Computed values

LAK predicts that the Sb_Ta defect in TaO (space group Pm-3m) (1 in 12) (remark: doubtful: it includes the strain energy of another functional's geometry) has a substitution energy of 4.10 eV.
HSE06 predicts that the Hf_La defect in SrLa2S2F4 (space group I4/mmm) (1 in 10) has a substitution energy of 3.61 eV.
HSE06 predicts that the Ir_In defect in CuAu-ordered CuInS2 (space group P-4m2) (1 in 8) (remark: doubtful: it includes the strain energy of another functional's geometry) has a substitution energy of 3.17 eV.
PBEsol predicts that the Ir_Ru defect in Mn4RuCo3 (space group Pmmm) (1 in 4) has a substitution energy of -0.48 eV.
r2SCAN predicts that the Al_Ge defect (site 2 of 9) in Ge9Si5 (space group Cm) (1 in 27) has a substitution energy of 0.34 eV.
mBEEF gives Sn substituting for Ga (site 2 of 3) in Mg2CuGa8 (space group Cmmm) (1 in 24) (remark: doubtful: it includes the strain energy of another functional's geometry) a substitution energy of 0.35 eV.
PET-OMAD-S (machine-learned potential) predicts that Bi substituting for Te (site 5 of 5) in Zr4SnSe5Te5 (space group P3m1) (1 in 15) (remark: doubtful: it includes the strain energy of another functional's geometry) has a substitution energy of 1.59 eV.
MACE-MPA-0 (machine-learned potential) gives the Sn_Si defect in ZnSiO3 (space group Ibam) (1 in 12) a substitution energy of 4.71 eV.
r2SCAN+rVV10 gives the Al_In defect (site 4 of 6) in In2PSb (space group Pm) (1 in 12) a substitution energy of -0.40 eV.
r2SCAN+rVV10 gives the Ca_K defect in KSrSb (space group P63/mmc) (1 in 16) (remark: doubtful) a substitution energy of 0.76 eV.
PBEsol+D3(BJ) gives the Sb_Si defect in LiGaSi2O6 clinopyroxene (space group C2/c) (1 in 8) (remark: doubtful: it includes the strain energy of another functional's geometry) a substitution energy of 7.05 eV.
HSE06 gives the As_P defect (site 2 of 4) in SrP3 (space group C2/m) (1 in 24) a substitution energy of 0.21 eV.